hydroxylated α-cristobalite SiO₂(101) surface with a single-silanol density of 4.9 OH/nm², etch step (*O)3SiF + H2O(g) → (*O)2SiF(OH) + *OH (H2O breaking the Si-O back bond), 1.63 nm² surface cell by r2SCAN+rVV10 -> d(Si–O) of the new bond in the product 1.64 angstrom, d(O–H) of the new bond in the product 0.96 angstrom
(2×1) Si(100) with H on every dimer atom, one each, etch step (*Si)SiF3 + H2O2(g) → *Si(OH) + SiF3(OH)(g) (H2O2 breaking the last Si-Si back bond; once the site has reacted with 2 HF), 1.18 nm² surface cell by r2SCAN+rVV10 -> d(Si–O) of the new bond in the product 1.67 angstrom